Simulation summary

- C6H2B2Cl2Se4 (P-1), -3% biaxial strain in the (001) plane: rVV10 calculated E_gap 2.54 eV